Relaxed structures from a DFT study of these cases:
- a layer of atomic O on the Pt(111) surface; 14.8 O atoms/nm²
- subsurface interstitial O under the Pt(111) surface
- inward diffusion of O at the Pt(111) surface
- outward diffusion of O at the Pt(111) surface
- the transition state for diffusion of O into the Pt(111) surface

They can include metastable forms, forms that only their symmetry keeps from distorting, and reference structures, such as a clean host or a free molecule. Many lattices were held, and may come from another functional. Learned potentials proposed many of the starting structures, and made any amorphous part.

A slab (7 O and 42 Pt atoms), relaxed in rev-vdW-DF2 with the first 14 atoms held:
49
Lattice="7.3901 0 0 -3.695 6.4 0 0 0 24.9" pbc="T T F"
Pt 4.223 0.61 5.5
Pt -0.528 1.524 5.5
Pt 2.111 2.438 5.5
Pt 4.751 3.352 5.5
Pt 0 4.267 5.5
Pt 2.639 5.181 5.5
Pt -2.112 6.095 5.5
Pt 5.807 0.305 7.781
Pt 1.056 1.219 7.781
Pt 3.695 2.133 7.781
Pt -1.056 3.048 7.781
Pt 1.584 3.962 7.781
Pt 4.223 4.876 7.781
Pt -0.528 5.79 7.781
Pt 0 0 10.057
Pt 2.639 0.914 10.057
Pt 5.278 1.828 10.057
Pt 0.528 2.743 10.057
Pt 3.167 3.657 10.057
Pt -1.584 4.571 10.057
Pt 1.056 5.485 10.057
Pt 4.222 0.61 12.348
Pt -0.528 1.524 12.347
Pt 2.111 2.437 12.348
Pt 4.75 3.352 12.348
Pt 0 4.266 12.347
Pt 2.639 5.181 12.347
Pt -2.112 6.094 12.347
Pt 5.806 0.305 14.647
Pt 1.055 1.219 14.648
Pt 3.695 2.133 14.648
Pt -1.056 3.048 14.648
Pt 1.583 3.962 14.648
Pt 4.222 4.876 14.648
Pt -0.528 5.79 14.648
Pt 2.639 0.914 16.847
Pt 5.278 1.828 16.848
Pt 0.527 2.742 16.848
Pt 3.167 3.657 16.848
Pt -1.584 4.571 16.848
Pt 1.055 5.485 16.848
Pt 3.694 6.399 16.849
O 4.223 0.609 18.101
O -0.529 1.523 18.102
O 2.111 2.437 18.101
O 4.75 3.352 18.101
O -0.001 4.266 18.101
O 2.638 5.179 18.102
O -2.112 6.094 18.101

A slab (7 O and 42 Pt atoms), relaxed in rev-vdW-DF2 with the first 14 atoms held:
49
Lattice="7.3901 0 0 -3.695 6.4 0 0 0 24.9" pbc="T T F"
Pt 4.223 0.61 5.5
Pt -0.528 1.524 5.5
Pt 2.111 2.438 5.5
Pt 4.751 3.352 5.5
Pt 0 4.267 5.5
Pt 2.639 5.181 5.5
Pt -2.112 6.095 5.5
Pt 5.807 0.305 7.781
Pt 1.056 1.219 7.781
Pt 3.695 2.133 7.781
Pt -1.056 3.048 7.781
Pt 1.584 3.962 7.781
Pt 4.223 4.876 7.781
Pt -0.528 5.79 7.781
Pt 5.277 1.826 10.048
Pt -3.689 6.395 10.048
Pt 2.647 0.911 10.053
Pt 0.529 2.741 10.055
Pt 3.184 3.664 10.06
Pt -1.562 4.568 10.066
Pt 1.07 5.474 10.061
Pt 4.238 0.568 12.337
Pt -0.511 1.521 12.324
Pt 2.148 2.428 12.305
Pt 2.701 5.183 12.346
Pt -2.063 6.059 12.335
Pt 4.795 3.32 12.355
Pt 0.025 4.245 12.386
Pt 1.053 1.136 14.545
Pt 5.868 0.248 14.641
Pt 3.724 2.109 14.617
Pt 1.691 3.928 14.574
Pt 4.315 4.82 14.691
Pt -0.931 2.977 14.758
Pt -0.44 5.696 14.785
O 1.805 4 16.578
Pt 2.401 1.026 16.677
Pt 5.224 1.804 16.779
Pt -1.762 4.399 17.075
Pt 0.51 2.707 17.343
Pt 0.869 5.591 17.315
O -2.199 6.185 17.987
O 3.9 0.928 18.073
O -0.803 1.586 18.279
Pt 3.329 6.041 18.486
O 4.984 3.659 18.915
O 1.597 2.563 19.008
Pt 3.147 3.638 19.08
O 1.696 5.19 19.201

A slab (7 O and 42 Pt atoms), relaxed in rev-vdW-DF2 with the first 14 atoms held:
49
Lattice="7.3901 0 0 -3.695 6.4 0 0 0 24.9" pbc="T T F"
Pt 4.223 0.61 5.5
Pt -0.528 1.524 5.5
Pt 2.111 2.438 5.5
Pt 4.751 3.352 5.5
Pt 0 4.267 5.5
Pt 2.639 5.181 5.5
Pt -2.112 6.095 5.5
Pt 5.807 0.305 7.781
Pt 1.056 1.219 7.781
Pt 3.695 2.133 7.781
Pt -1.056 3.048 7.781
Pt 1.584 3.962 7.781
Pt 4.223 4.876 7.781
Pt -0.528 5.79 7.781
Pt 0.001 0 10.057
Pt 2.64 0.914 10.057
Pt 5.279 1.828 10.057
Pt 0.528 2.743 10.057
Pt 3.168 3.657 10.057
Pt -1.583 4.571 10.058
Pt 1.056 5.486 10.057
Pt 4.223 0.61 12.349
Pt -0.528 1.524 12.347
Pt 2.112 2.437 12.348
Pt 4.75 3.352 12.349
Pt 0 4.267 12.348
Pt 2.64 5.181 12.348
Pt -2.111 6.095 12.348
Pt 5.806 0.304 14.648
Pt 1.054 1.22 14.647
Pt 3.696 2.134 14.648
Pt -1.054 3.049 14.648
Pt 1.584 3.96 14.648
Pt 4.223 4.876 14.65
Pt -0.528 5.791 14.65
Pt 0 0.001 16.85
Pt 2.638 0.916 16.846
Pt 5.28 1.83 16.846
Pt -1.583 4.571 16.85
Pt 1.057 5.484 16.847
Pt 0.528 2.743 16.853
Pt 3.167 3.657 16.851
O 4.224 0.61 18.095
O -0.528 1.524 18.104
O 2.112 2.437 18.106
O 4.75 3.354 18.102
O 0.001 4.267 18.105
O 2.641 5.181 18.102
O -2.111 6.094 18.1

A slab (7 O and 42 Pt atoms), relaxed in rev-vdW-DF2 with the first 14 atoms held:
49
Lattice="7.3901 0 0 -3.695 6.4 0 0 0 24.9" pbc="T T F"
Pt 4.223 0.61 5.5
Pt -0.528 1.524 5.5
Pt 2.111 2.438 5.5
Pt 4.751 3.352 5.5
Pt 0 4.267 5.5
Pt 2.639 5.181 5.5
Pt -2.112 6.095 5.5
Pt 5.807 0.305 7.781
Pt 1.056 1.219 7.781
Pt 3.695 2.133 7.781
Pt -1.056 3.048 7.781
Pt 1.584 3.962 7.781
Pt 4.223 4.876 7.781
Pt -0.528 5.79 7.781
Pt 3.157 3.659 10.047
Pt 7.382 0.007 10.055
Pt 2.631 0.916 10.053
Pt 5.271 1.831 10.066
Pt 0.514 2.747 10.064
Pt -1.593 4.573 10.06
Pt 1.043 5.489 10.055
Pt 2.071 2.455 12.33
Pt 2.601 5.2 12.321
Pt -2.14 6.12 12.341
Pt 4.19 0.624 12.351
Pt -0.579 1.534 12.375
Pt 4.726 3.354 12.352
Pt -0.059 4.27 12.364
Pt 3.601 2.139 14.642
Pt 1.527 4.018 14.594
Pt 4.219 4.873 14.566
Pt 5.721 0.351 14.714
Pt 0.959 1.283 14.651
Pt -0.601 5.758 14.665
Pt -1.18 3.065 14.816
Pt 2.708 0.796 16.847
Pt 0.536 2.853 16.82
Pt 3.387 3.709 16.829
Pt -3.476 6.232 16.786
Pt 1.124 5.458 16.904
Pt 5.24 1.786 17.258
O -0.225 1.4 17.93
O 2.251 2.478 17.92
O 5.03 0.225 18.446
O 0.313 4.186 18.379
O 3.834 5.001 18.445
Pt -1.604 4.623 18.607
O 2.515 0.052 18.674
O 5.279 2.845 18.944

A slab (7 O and 42 Pt atoms), relaxed in rev-vdW-DF2 with the first 14 atoms held:
49
Lattice="7.3901 0 0 -3.695 6.4 0 0 0 24.9" pbc="T T F"
Pt 4.223 0.61 5.5
Pt -0.528 1.524 5.5
Pt 2.111 2.438 5.5
Pt 4.751 3.352 5.5
Pt 0 4.267 5.5
Pt 2.639 5.181 5.5
Pt -2.112 6.095 5.5
Pt 5.807 0.305 7.781
Pt 1.056 1.219 7.781
Pt 3.695 2.133 7.781
Pt -1.056 3.048 7.781
Pt 1.584 3.962 7.781
Pt 4.223 4.876 7.781
Pt -0.528 5.79 7.781
Pt 0.532 2.737 10.043
Pt 3.164 3.646 10.047
Pt -3.687 6.393 10.048
Pt 2.641 0.907 10.078
Pt 5.279 1.812 10.06
Pt -1.587 4.567 10.05
Pt 1.052 5.485 10.068
Pt -0.519 1.485 12.327
Pt 4.721 3.305 12.299
Pt -0.023 4.264 12.317
Pt 2.627 5.195 12.319
Pt 4.231 0.586 12.408
Pt 2.105 2.426 12.354
Pt -2.08 6.082 12.356
Pt -1.086 3.06 14.538
Pt 4.211 4.816 14.497
Pt 1.584 3.986 14.566
Pt 1.013 1.163 14.663
Pt 3.641 2.119 14.723
Pt 5.794 0.306 14.803
Pt -0.544 5.786 14.819
O 4.188 4.737 16.509
Pt 0.536 3.013 16.696
Pt 5.22 1.924 16.949
Pt 0.011 0.195 17.138
Pt 2.674 1.068 17.071
Pt 0.981 5.664 17.13
Pt -1.362 4.59 17.644
Pt 2.899 3.557 17.77
O -0.457 1.855 18.076
O 2.584 5.436 18.403
O -2.173 6.258 18.4
O 4.805 3.227 18.467
O 2.371 2.066 18.816
O 0.131 4.964 18.79

A slab (7 O and 42 Pt atoms), relaxed in rev-vdW-DF2 with the first 14 atoms held:
49
Lattice="7.3901 0 0 -3.695 6.4 0 0 0 24.9" pbc="T T F"
Pt 4.223 0.61 5.5
Pt -0.528 1.524 5.5
Pt 2.111 2.438 5.5
Pt 4.751 3.352 5.5
Pt 0 4.267 5.5
Pt 2.639 5.181 5.5
Pt -2.112 6.095 5.5
Pt 5.807 0.305 7.781
Pt 1.056 1.219 7.781
Pt 3.695 2.133 7.781
Pt -1.056 3.048 7.781
Pt 1.584 3.962 7.781
Pt 4.223 4.876 7.781
Pt -0.528 5.79 7.781
Pt 5.267 1.813 10.048
Pt 0.52 2.745 10.042
Pt 2.635 0.905 10.071
Pt 3.153 3.651 10.054
Pt -1.589 4.57 10.054
Pt 1.051 5.485 10.072
Pt 3.699 6.386 10.058
Pt -0.543 1.487 12.289
Pt 2.08 2.424 12.34
Pt 4.7 3.353 12.3
Pt 0.006 4.279 12.338
Pt 4.217 0.604 12.393
Pt 2.625 5.163 12.37
Pt -2.11 6.073 12.383
Pt -1.107 3.039 14.43
Pt 1.027 1.258 14.637
Pt 5.781 0.287 14.714
Pt 3.695 2.099 14.664
Pt 1.575 3.924 14.731
Pt 4.224 4.921 14.707
Pt -0.55 5.765 14.756
O -1.238 2.923 16.393
Pt 3.27 3.639 16.839
Pt 0.031 0.155 16.917
Pt 2.78 0.959 16.954
Pt 1.096 5.611 16.994
Pt 0.541 2.723 17.193
Pt -1.652 4.638 17.29
O 2.732 5.192 18.064
Pt 4.96 1.455 18.208
O 2.233 2.483 18.169
O 0.093 4.445 18.3
O -2.036 6.296 18.262
O -0.505 1.443 18.499
O 4.635 3.377 18.483

A slab (7 O and 42 Pt atoms), relaxed in rev-vdW-DF2 with the first 14 atoms held:
49
Lattice="7.3901 0 0 -3.695 6.4 0 0 0 24.9" pbc="T T F"
Pt 4.223 0.61 5.5
Pt -0.528 1.524 5.5
Pt 2.111 2.438 5.5
Pt 4.751 3.352 5.5
Pt 0 4.267 5.5
Pt 2.639 5.181 5.5
Pt -2.112 6.095 5.5
Pt 5.807 0.305 7.781
Pt 1.056 1.219 7.781
Pt 3.695 2.133 7.781
Pt -1.056 3.048 7.781
Pt 1.584 3.962 7.781
Pt 4.223 4.876 7.781
Pt -0.528 5.79 7.781
Pt 5.279 1.822 10.043
Pt -3.687 6.398 10.042
Pt 2.635 0.908 10.081
Pt 0.541 2.742 10.058
Pt 3.165 3.654 10.053
Pt -1.566 4.565 10.064
Pt 1.058 5.485 10.059
Pt 4.214 0.617 12.347
Pt -0.512 1.531 12.32
Pt 4.735 3.344 12.295
Pt 2.65 5.206 12.339
Pt 2.098 2.453 12.381
Pt 0.037 4.303 12.365
Pt -2.113 6.108 12.357
Pt -1.071 3.093 14.523
Pt 5.725 0.417 14.647
Pt 3.64 2.195 14.647
Pt 4.283 4.944 14.567
Pt 1.568 4.122 14.706
Pt -0.54 5.892 14.728
Pt 0.986 1.288 14.762
O 2.995 4.556 16.305
Pt -1.611 4.53 16.733
Pt 0.543 2.932 16.792
Pt 5.138 1.848 16.914
Pt 2.65 0.929 17.036
Pt 3.267 6.39 17.098
Pt 2.77 3.322 17.94
O -2.338 6.003 17.873
O -0.475 1.712 18.043
Pt 0.812 5.939 18.028
O 4.77 3.364 18.185
O -0.154 4.266 18.243
O 2.479 5.149 18.762
O 2.563 1.695 18.937

A slab (7 O and 42 Pt atoms), relaxed in rev-vdW-DF2 with the first 14 atoms held:
49
Lattice="7.3901 0 0 -3.695 6.4 0 0 0 24.9" pbc="T T F"
Pt 4.223 0.61 5.5
Pt -0.528 1.524 5.5
Pt 2.111 2.438 5.5
Pt 4.751 3.352 5.5
Pt 0 4.267 5.5
Pt 2.639 5.181 5.5
Pt -2.112 6.095 5.5
Pt 5.807 0.305 7.781
Pt 1.056 1.219 7.781
Pt 3.695 2.133 7.781
Pt -1.056 3.048 7.781
Pt 1.584 3.962 7.781
Pt 4.223 4.876 7.781
Pt -0.528 5.79 7.781
Pt 1.058 5.48 10.047
Pt 2.646 0.91 10.05
Pt 5.297 1.819 10.075
Pt 0.535 2.73 10.061
Pt 3.175 3.655 10.054
Pt -1.585 4.555 10.056
Pt -3.69 6.397 10.058
Pt 4.248 0.61 12.329
Pt 2.131 2.441 12.347
Pt 0.016 4.254 12.314
Pt 2.658 5.198 12.344
Pt -2.1 6.096 12.325
Pt -0.488 1.521 12.402
Pt 4.75 3.353 12.364
Pt 3.74 2.224 14.627
Pt -0.997 3.111 14.641
Pt 1.572 4.052 14.642
Pt -0.532 5.85 14.575
Pt 5.806 0.348 14.686
Pt 1.055 1.331 14.717
Pt 4.208 4.953 14.691
O 2.479 1.698 16.234
Pt 0.038 0.115 16.844
Pt 5.225 1.932 16.819
Pt -1.618 4.49 16.765
Pt 0.818 5.618 16.934
Pt 2.621 3.526 17.108
O 2.531 5.292 18.011
O -0.681 1.516 18.187
O -0.193 4.274 18.219
O -2.208 5.848 18.164
Pt 2.904 0.813 18.424
O 4.025 2.461 18.376
Pt 0.747 2.702 18.865
O 1.869 1.617 19.907

A slab (7 O and 42 Pt atoms), relaxed in rev-vdW-DF2 with the first 14 atoms held:
49
Lattice="7.3901 0 0 -3.695 6.4 0 0 0 24.9" pbc="T T F"
Pt 4.223 0.61 5.5
Pt -0.528 1.524 5.5
Pt 2.111 2.438 5.5
Pt 4.751 3.352 5.5
Pt 0 4.267 5.5
Pt 2.639 5.181 5.5
Pt -2.112 6.095 5.5
Pt 5.807 0.305 7.781
Pt 1.056 1.219 7.781
Pt 3.695 2.133 7.781
Pt -1.056 3.048 7.781
Pt 1.584 3.962 7.781
Pt 4.223 4.876 7.781
Pt -0.528 5.79 7.781
Pt 0.475 2.728 10.029
Pt -1.565 4.619 10.039
Pt 1.094 5.445 10.033
Pt 2.645 0.923 10.075
Pt 5.264 1.827 10.076
Pt 3.179 3.643 10.074
Pt 3.697 6.394 10.082
Pt 4.312 0.392 12.316
Pt 1.896 2.454 12.289
Pt 4.897 3.531 12.327
Pt 0.009 4.26 12.347
Pt -0.619 1.501 12.396
Pt 2.71 5.112 12.399
Pt -2.08 6.174 12.415
O 3.699 2.129 13.122
Pt -1.08 3.044 14.749
Pt 1.601 3.91 14.691
Pt 5.799 0.294 14.752
Pt 1.045 1.206 14.758
Pt 4.209 4.862 14.791
Pt -0.531 5.786 14.752
Pt 3.692 2.102 15.15
Pt 0.52 2.745 16.915
Pt 1.027 5.566 16.948
Pt 0.005 0.036 17.02
Pt -1.601 4.558 16.962
Pt 3.099 3.724 17.15
Pt 2.758 0.86 17.329
Pt 5.189 1.712 17.328
O 0.01 4.308 18.172
O -0.487 1.531 18.295
O 2.053 2.442 18.297
O 4.755 3.385 18.291
O 2.547 5.3 18.29
O -2.131 6.028 18.312

A slab (7 O and 42 Pt atoms), relaxed in rev-vdW-DF2 with the first 14 atoms held:
49
Lattice="7.3901 0 0 -3.695 6.4 0 0 0 24.9" pbc="T T F"
Pt 4.223 0.61 5.5
Pt -0.528 1.524 5.5
Pt 2.111 2.438 5.5
Pt 4.751 3.352 5.5
Pt 0 4.267 5.5
Pt 2.639 5.181 5.5
Pt -2.112 6.095 5.5
Pt 5.807 0.305 7.781
Pt 1.056 1.219 7.781
Pt 3.695 2.133 7.781
Pt -1.056 3.048 7.781
Pt 1.584 3.962 7.781
Pt 4.223 4.876 7.781
Pt -0.528 5.79 7.781
Pt 7.363 0.008 10.034
Pt 2.651 0.936 10.028
Pt -1.584 4.54 10.026
Pt 5.278 1.818 10.076
Pt 0.534 2.743 10.071
Pt 3.164 3.662 10.09
Pt 1.038 5.484 10.073
Pt -2.119 6.079 12.17
Pt 4.232 0.621 12.388
Pt -0.513 1.565 12.385
Pt 2.125 2.452 12.394
Pt 4.739 3.38 12.395
Pt 0.022 4.299 12.369
Pt 2.674 5.227 12.383
O -2.108 6.09 14.2
Pt 5.994 0.363 14.745
Pt 3.766 2.17 14.719
Pt -1.017 3.183 14.67
Pt 1.73 4.053 14.691
Pt 1.031 1.553 14.773
Pt -0.196 5.818 14.8
Pt 4.191 4.781 15.364
Pt 5.361 1.8 16.935
Pt 2.843 0.931 16.977
Pt 0.139 0.242 17.123
Pt -1.273 4.476 17.057
Pt 1.204 5.587 17.065
Pt 3.043 3.545 17.219
Pt 0.624 2.765 17.747
O 4.828 3.332 18.141
O -1.928 6.061 18.142
O 2.802 5.258 18.249
O -0.75 1.529 18.521
O 0.247 4.555 18.537
O 2.326 2.121 18.594

A slab (7 O and 42 Pt atoms), relaxed in rev-vdW-DF2 with the first 14 atoms held:
49
Lattice="7.3901 0 0 -3.695 6.4 0 0 0 24.9" pbc="T T F"
Pt 4.223 0.61 5.5
Pt -0.528 1.524 5.5
Pt 2.111 2.438 5.5
Pt 4.751 3.352 5.5
Pt 0 4.267 5.5
Pt 2.639 5.181 5.5
Pt -2.112 6.095 5.5
Pt 5.807 0.305 7.781
Pt 1.056 1.219 7.781
Pt 3.695 2.133 7.781
Pt -1.056 3.048 7.781
Pt 1.584 3.962 7.781
Pt 4.223 4.876 7.781
Pt -0.528 5.79 7.781
Pt 0.016 0.059 10.031
Pt 2.672 0.861 10.03
Pt -1.651 4.563 10.043
Pt 5.267 1.833 10.094
Pt 0.522 2.763 10.064
Pt 3.149 3.658 10.074
Pt 1.058 5.481 10.081
Pt 2.171 2.223 12.257
Pt -0.246 4.299 12.314
Pt 2.778 5.36 12.296
Pt 4.261 0.531 12.436
Pt -0.543 1.612 12.39
Pt 4.642 3.331 12.442
Pt -2.123 6.084 12.382
O 1.574 3.96 13.072
Pt 1.03 1.174 14.672
Pt 5.797 0.277 14.779
Pt 3.711 2.057 14.765
Pt -1.078 2.992 14.799
Pt 4.191 4.827 14.82
Pt -0.516 5.717 14.829
Pt 1.592 3.814 15.101
Pt 0.003 0.078 16.961
Pt 2.749 0.921 17.005
Pt -1.576 4.457 17.027
Pt 0.413 2.685 17.142
Pt 3.267 3.545 17.101
Pt 1.121 5.632 17.116
Pt 4.993 1.5 18.126
O 0.044 4.38 18.238
O 2.737 5.152 18.195
O -2.05 6.094 18.155
O 2.083 2.361 18.261
O -0.497 1.421 18.51
O 4.781 3.418 18.498

A slab (7 O and 42 Pt atoms), relaxed in rev-vdW-DF2 with the first 14 atoms held:
49
Lattice="7.3901 0 0 -3.695 6.4 0 0 0 24.9" pbc="T T F"
Pt 4.223 0.61 5.5
Pt -0.528 1.524 5.5
Pt 2.111 2.438 5.5
Pt 4.751 3.352 5.5
Pt 0 4.267 5.5
Pt 2.639 5.181 5.5
Pt -2.112 6.095 5.5
Pt 5.807 0.305 7.781
Pt 1.056 1.219 7.781
Pt 3.695 2.133 7.781
Pt -1.056 3.048 7.781
Pt 1.584 3.962 7.781
Pt 4.223 4.876 7.781
Pt -0.528 5.79 7.781
Pt 2.648 0.886 10.022
Pt 0.498 2.758 10.009
Pt 3.187 3.692 10.026
Pt -0.007 0.014 10.088
Pt 5.263 1.839 10.089
Pt -1.593 4.578 10.089
Pt 1.06 5.497 10.089
Pt 2.107 2.451 12.127
Pt 4.215 0.634 12.431
Pt -0.527 1.547 12.372
Pt 4.743 3.356 12.427
Pt 0.005 4.309 12.372
Pt 2.631 5.194 12.427
Pt -2.142 6.114 12.408
O 2.094 2.434 14.158
Pt -0.923 3.048 14.684
Pt 5.766 0.294 14.804
Pt 0.866 0.982 14.844
Pt 1.481 4.231 14.824
Pt 4.185 4.754 14.802
Pt -0.584 5.859 14.757
Pt 3.948 2.102 14.879
Pt -1.483 4.468 16.896
Pt 2.748 0.8 17.032
Pt 0.601 2.736 16.954
Pt 3.59 6.259 17.029
Pt 5.317 1.668 17.122
Pt 3.098 3.633 17.053
Pt 0.916 5.832 18.076
O -2.118 5.969 18.118
O -0.43 1.471 18.229
O 2.177 2.298 18.238
O 4.772 3.269 18.165
O -0.049 4.174 18.357
O 2.675 5.084 18.495

A slab (7 O and 42 Pt atoms), relaxed in rev-vdW-DF2 with the first 14 atoms held:
49
Lattice="7.3901 0 0 -3.695 6.4 0 0 0 24.9" pbc="T T F"
Pt 4.223 0.61 5.5
Pt -0.528 1.524 5.5
Pt 2.111 2.438 5.5
Pt 4.751 3.352 5.5
Pt 0 4.267 5.5
Pt 2.639 5.181 5.5
Pt -2.112 6.095 5.5
Pt 5.807 0.305 7.781
Pt 1.056 1.219 7.781
Pt 3.695 2.133 7.781
Pt -1.056 3.048 7.781
Pt 1.584 3.962 7.781
Pt 4.223 4.876 7.781
Pt -0.528 5.79 7.781
Pt 0.007 0.003 10.052
Pt 2.654 0.908 10.055
Pt 5.288 1.817 10.077
Pt 0.525 2.741 10.05
Pt 3.178 3.648 10.057
Pt -1.587 4.567 10.054
Pt 1.062 5.476 10.057
Pt 2.135 2.421 12.312
Pt 0 4.244 12.334
Pt 2.658 5.182 12.322
Pt -2.093 6.082 12.325
Pt 4.242 0.594 12.375
Pt -0.529 1.522 12.384
Pt 4.759 3.323 12.365
Pt 1.093 1.205 14.59
Pt 1.564 3.919 14.58
Pt 4.219 4.904 14.622
Pt -0.527 5.762 14.629
Pt 3.717 2.108 14.746
Pt 5.763 0.236 14.757
Pt -1.096 3.099 14.781
O -0.446 1.483 15.896
Pt 3.061 3.786 16.733
Pt 2.472 0.911 16.863
Pt -1.652 4.581 16.885
Pt 0.974 5.565 16.884
Pt 4.775 1.567 17.761
O 1.915 2.547 17.92
O 4.548 3.506 18.134
O 2.488 5.186 18.122
O -0.126 4.484 18.273
O -1.984 6.083 18.331
Pt 0.058 2.519 18.488
Pt -0.043 0.167 18.946
O 5.886 1.508 19.427

A slab (7 O and 42 Pt atoms), relaxed in rev-vdW-DF2 with the first 14 atoms held:
49
Lattice="7.3901 0 0 -3.695 6.4 0 0 0 24.9" pbc="T T F"
Pt 4.223 0.61 5.5
Pt -0.528 1.524 5.5
Pt 2.111 2.438 5.5
Pt 4.751 3.352 5.5
Pt 0 4.267 5.5
Pt 2.639 5.181 5.5
Pt -2.112 6.095 5.5
Pt 5.807 0.305 7.781
Pt 1.056 1.219 7.781
Pt 3.695 2.133 7.781
Pt -1.056 3.048 7.781
Pt 1.584 3.962 7.781
Pt 4.223 4.876 7.781
Pt -0.528 5.79 7.781
Pt 2.647 0.917 10.048
Pt 3.165 3.669 10.049
Pt 0.001 0.006 10.058
Pt 5.281 1.832 10.058
Pt 0.522 2.745 10.055
Pt -1.578 4.58 10.054
Pt 1.06 5.491 10.073
Pt 2.093 2.471 12.294
Pt 4.781 3.388 12.307
Pt -2.082 6.122 12.341
Pt 4.237 0.601 12.358
Pt -0.539 1.531 12.365
Pt 0.003 4.291 12.366
Pt 2.646 5.2 12.372
Pt 3.697 2.184 14.463
Pt 1.104 1.228 14.618
Pt 4.199 4.877 14.614
Pt -0.998 3.056 14.681
Pt 1.597 4.019 14.712
Pt 5.813 0.362 14.755
Pt -0.511 5.828 14.791
O 3.597 2.348 16.432
Pt -1.698 4.474 16.817
Pt 0.68 2.682 16.859
Pt 3.685 6.228 16.873
Pt 1.098 5.614 17.147
Pt 5.298 1.809 17.239
Pt 2.627 0.869 17.263
O -0.065 4.183 17.953
O -0.406 1.379 18.126
O -2.158 5.908 18.207
O 2.055 2.44 18.538
O 4.781 3.307 18.518
Pt 3.039 4.106 18.701
O 1.781 5.456 19.053

A slab (7 O and 42 Pt atoms), relaxed in rev-vdW-DF2 with the first 14 atoms held:
49
Lattice="7.3901 0 0 -3.695 6.4 0 0 0 24.9" pbc="T T F"
Pt 4.223 0.61 5.5
Pt -0.528 1.524 5.5
Pt 2.111 2.438 5.5
Pt 4.751 3.352 5.5
Pt 0 4.267 5.5
Pt 2.639 5.181 5.5
Pt -2.112 6.095 5.5
Pt 5.807 0.305 7.781
Pt 1.056 1.219 7.781
Pt 3.695 2.133 7.781
Pt -1.056 3.048 7.781
Pt 1.584 3.962 7.781
Pt 4.223 4.876 7.781
Pt -0.528 5.79 7.781
Pt 2.651 0.911 10.064
Pt 5.288 1.827 10.057
Pt 0.539 2.735 10.051
Pt 3.176 3.656 10.059
Pt -1.572 4.566 10.055
Pt 1.072 5.482 10.059
Pt -3.683 6.396 10.053
Pt 4.261 0.589 12.347
Pt -0.497 1.507 12.348
Pt 2.13 2.422 12.349
Pt 4.781 3.337 12.346
Pt 0.034 4.253 12.329
Pt 2.684 5.176 12.359
Pt -2.073 6.086 12.351
Pt 3.672 2.122 14.623
Pt -0.939 3.037 14.637
Pt 5.865 0.299 14.691
Pt 1.147 1.166 14.712
Pt 1.687 3.972 14.654
Pt 4.244 4.82 14.652
Pt -0.481 5.797 14.671
Pt 5.053 1.934 16.751
Pt 0.727 2.788 16.777
Pt -1.698 4.526 16.804
Pt 0.932 5.696 16.936
Pt -3.604 6.392 16.899
O -0.622 1.646 17.812
O -0.005 4.27 17.95
O 2.469 5.507 18.311
Pt 2.86 0.82 18.353
O 1.201 0.038 18.641
O 1.799 2.568 18.567
Pt 3.347 3.764 18.559
O 4.358 2.027 18.682
O -2.358 4.584 18.72

A slab (7 O and 42 Pt atoms), relaxed in rev-vdW-DF2 with the first 14 atoms held:
49
Lattice="7.3901 0 0 -3.695 6.4 0 0 0 24.9" pbc="T T F"
Pt 4.223 0.61 5.5
Pt -0.528 1.524 5.5
Pt 2.111 2.438 5.5
Pt 4.751 3.352 5.5
Pt 0 4.267 5.5
Pt 2.639 5.181 5.5
Pt -2.112 6.095 5.5
Pt 5.807 0.305 7.781
Pt 1.056 1.219 7.781
Pt 3.695 2.133 7.781
Pt -1.056 3.048 7.781
Pt 1.584 3.962 7.781
Pt 4.223 4.876 7.781
Pt -0.528 5.79 7.781
Pt 0.47 2.732 10.029
Pt -1.558 4.62 10.03
Pt 2.659 0.927 10.067
Pt 5.265 1.827 10.081
Pt 3.175 3.651 10.077
Pt 1.087 5.447 10.051
Pt -3.694 6.399 10.074
Pt 1.882 2.475 12.279
Pt 4.913 3.542 12.306
Pt 4.323 0.393 12.374
Pt -0.618 1.485 12.394
Pt 0.011 4.272 12.401
Pt 2.698 5.109 12.409
Pt -2.049 6.177 12.364
O 3.692 2.165 13.068
Pt 1.107 1.19 14.657
Pt 4.216 4.828 14.71
Pt 5.824 0.25 14.802
Pt -1.026 2.99 14.763
Pt 1.635 3.913 14.824
Pt -0.502 5.74 14.872
Pt 3.713 2.099 15.108
Pt 0.669 2.579 16.922
Pt -1.723 4.427 16.898
Pt 3.681 6.214 17.003
Pt 2.768 0.854 17.17
Pt 5.222 1.696 17.169
Pt 1.077 5.521 17.245
O -0.089 4.08 18.021
O -0.479 1.376 18.217
O -2.102 5.952 18.219
O 4.723 3.264 18.367
O 2.136 2.318 18.451
Pt 2.986 4.09 18.645
O 1.733 5.4 19.148

A slab (7 O and 42 Pt atoms), relaxed in rev-vdW-DF2 with the first 14 atoms held:
49
Lattice="7.3901 0 0 -3.695 6.4 0 0 0 24.9" pbc="T T F"
Pt 4.223 0.61 5.5
Pt -0.528 1.524 5.5
Pt 2.111 2.438 5.5
Pt 4.751 3.352 5.5
Pt 0 4.267 5.5
Pt 2.639 5.181 5.5
Pt -2.112 6.095 5.5
Pt 5.807 0.305 7.781
Pt 1.056 1.219 7.781
Pt 3.695 2.133 7.781
Pt -1.056 3.048 7.781
Pt 1.584 3.962 7.781
Pt 4.223 4.876 7.781
Pt -0.528 5.79 7.781
Pt 7.376 0.007 10.042
Pt 2.648 0.9 10.048
Pt 3.177 3.667 10.044
Pt -1.582 4.561 10.044
Pt 5.273 1.831 10.068
Pt 0.525 2.75 10.054
Pt 1.054 5.496 10.092
Pt 2.035 2.459 12.24
Pt -0.577 1.47 12.349
Pt -2.142 6.029 12.287
Pt 4.199 0.535 12.411
Pt 4.757 3.306 12.375
Pt -0.043 4.258 12.386
Pt 2.606 5.139 12.362
O 3.019 1.598 13.931
Pt 1.031 1.03 14.584
Pt 4.121 4.856 14.588
Pt -0.883 2.894 14.687
Pt 5.717 0.273 14.788
Pt 1.627 3.907 14.759
Pt -0.591 5.584 14.884
Pt 4.063 2.402 15.444
Pt 0.681 2.517 16.836
Pt -1.9 4.24 16.826
Pt 2.757 0.839 16.978
Pt 3.602 6.163 16.984
Pt 1.055 5.411 17.133
Pt 5.078 1.472 17.759
O -0.196 3.996 17.849
O -2.073 5.9 18.019
O -0.414 1.343 18.242
O 2.112 2.259 18.399
O 4.699 3.287 18.545
Pt 2.906 4.041 18.7
O 1.58 5.31 19.105
